First-principles data

harmonic transition-state theory on RPBE//rev-vdW-DF2 run on the reaction MoO2(CH3C(O)CHC(CH2)O)(acac)* → MoO2(acac)* + CH3C(O)CHC(CH2)O* on Mo(111), acac: acetylacetonate finished: log10 of the forward rate constant in s⁻¹ (200 °C) = 10.7, log10 of the forward rate constant in s⁻¹ (300 °C) = 11.4, log10 of the forward rate constant in s⁻¹ (400 °C) = 11.9
rev-vdW-DF2//r²SCAN+rVV10 run on clean 2×1 surface of pseudomorphic Si0.75Ge0.25(001) with the Si in-plane lattice parameter (in-plane strain −1.0%), reaction Ga (adatom) + Si (top layer) → Ga (top layer) + Si (adatom) (an adatom's exchange into the top layer), surface supercell of 2.36 nm² (remark: not checked against measurements; a bare dimer is flat rather than buckled in some state; its electronic state is in doubt; one random arrangement of the alloy) finished: activation barrier = 1.39 eV, reverse barrier = 0.75 eV
DFT-HSE06 run on cubic gallium arsenide, rhodium substitutional on gallium, charge-state-specific ground-state geometry (remark: the spin is unsure) finished: lowest principal value of the elastic dipole (positive if it expands the crystal) (charge 0) = -5.0 eV, middle principal value of the elastic dipole (positive if it expands the crystal) (charge 0) = 0.5 eV, highest principal value of the elastic dipole (positive if it expands the crystal) (charge 0) = 0.5 eV
r²SCAN-D4//ωB97X-D3(BJ) run on gas-phase formation of Al(CH3)2Br and CH4 from Al(CH3)3 and HBr by protonolysis (remark: the same calculation in ωB97M-V missed its lab check on activation energies) finished: activation enthalpy at 298 K (from separated reactants, singlet path) = -21.9 kJ/mol
r²SCAN ΔSCF run on a-GaZnO (Ga:Zn = 2:1), Ga atom (with a share of the trapped electrons; neighbours O at 1.88, 1.89 and 1.93 Å; nearest metal Ga at 2.56 Å; 1.65 Å from the defect) at an O vacancy (charge 0; the missing O was bonded to 2 Ga and 1 Zn; nearest metals Ga at 1.4 Å, Ga at 1.6 Å, Zn at 2.4 Å, Ga at 3.1 Å and Ga at 3.3 Å) (remark: not checked against measurements; a learned potential made the glass) finished: core-level Ga 2p binding-energy shift (relative to its element's mean in the defect-free film) = -0.39 eV
DFT-r2SCAN run on IrAl3 [P63/mmc], Na3As-type structure, in shear on (01-10) along [2-1-10], other stresses relaxed (remark: this method missed its lab check) finished: ratio of the ideal strength to the shear modulus = 0.300
LAK with a full core hole on r²SCAN geometries run on amorphous In-Ga-Zn-O (In:Ga:Zn = 1:3:2), O atom (neighbours Ga at 1.85 Å (which has 4 O), Ga at 1.88 Å (4 O), Zn at 1.96 Å (4 O); 3.54 Å from the defect) at an O vacancy (charge 0; the missing O was bonded to 1 Ga and 3 Zn; nearest metals Zn at 1.2 Å, Ga at 1.4 Å, Zn at 3.0 Å, Zn at 3.2 Å and Ga at 3.2 Å), smeared by 1 eV, energy axis anchored to the peak position measured for ZnO (remark: not checked against measurements; a learned potential made the glass; includes a lasting rearrangement of the glass) finished: peak cross-section of the O K-edge absorption (1st of 2 peaks) = 1.23 Mb, peak cross-section of the O K-edge absorption (2nd of 2 peaks) = 0.42 Mb
HSE06 on r²SCAN geometries run on amorphous In-Ga-Zn-O (In:Ga:Zn = 1:1:4), Zn atom (bonded to 3 O and 1 H; to 4 O without the defect; 1.80 Å from the defect) at an O vacancy holding two H (charge +2; as one H on metal and a hydroxyl; the missing O was bonded to 1 In, 1 Ga and 2 Zn; nearest metals Ga at 1.9 Å, Zn at 2.0 Å, In at 2.6 Å, Ga at 3.3 Å and Zn at 3.5 Å) (remark: such values missed their lab check; a learned potential made the glass; the structure isn't a minimum in HSE06) finished: quadrupole coupling C_Q of ⁶⁷Zn = -22.1 MHz
rev-vdW-DF2 run on loss of CO from adsorbed RuCl2(CO)3, giving RuCl2(CO)2* and CO*, on Al-terminated RuAl(100) already carrying 5.6 CH3 per nm², A = 1.07 nm² (remark: this method missed its lab check on clean surfaces' barriers; the layer rearranges into a higher form than its reference, and a lower one may exist; it binds differently on the clean surface) finished: energy of the transition state less that on the clean surface, both relative to the gas = 2.05 eV
harmonic transition-state theory on RPBE//rev-vdW-DF2 run on reaction Rh(acac)(cod)* → Rh(CH3C(O)CHC(CH2)O)(cod)* + H* on Rh(211) precovered with 1.1 acac per nm², 1.78 nm² cell, acac: acetylacetonate, cod: 1,5-cyclooctadiene (remark: may be too fast, as any rise to the separated fragments isn't counted; the reactant is unbound in this method, so this means little) finished: log10 of the forward rate constant in s⁻¹ (200 °C) = 8.3, log10 of the forward rate constant in s⁻¹ (300 °C) = 9.1, log10 of the forward rate constant in s⁻¹ (400 °C) = 9.6
DFT-HSE06 run on 3C-gallium phosphide, silicon substitutional on gallium next to a phosphorus vacancy, charge -1, spin 1/2, about C1 symmetry, nucleus: P with 4 Ga at 2.35 to 2.41 Å, 2.41 Å from the atom with the most spin (remark: a lower, rearranged state exists) finished: net spin on the atom (in its Voronoi cell) = 0.069 electrons, net s spin on the atom (in its PAW sphere) = 0.008 electrons, net p spin on the atom (in its PAW sphere) = 0.029 electrons, net d spin on the atom (in its PAW sphere) = 0.003 electrons
harmonic transition-state theory on optB88-vdW//rev-vdW-DF2 run on reaction Al(CH3CH(CH2)CH3)3I* + Cu* → Al(CH3CH(CH2)CH3)2I* + Cu(CH3CH(CH2)CH3)* on Al/Cu-terminated θ-CuAl2(101) (remark: the same calculation in rev-vdW-DF2 missed its lab check on barriers) finished: log10 of the forward rate constant in s⁻¹ (200 °C, per site at unit coverages) = 4.2, log10 of the forward rate constant in s⁻¹ (300 °C, per site at unit coverages) = 5.6, log10 of the forward rate constant in s⁻¹ (400 °C, per site at unit coverages) = 6.7